* 4H-zinc sulfide, starting from the P63mc structure: MACE-MPA-0 (machine-learned potential) ΔE relative to R3m (form 1) 1.02 meV/atom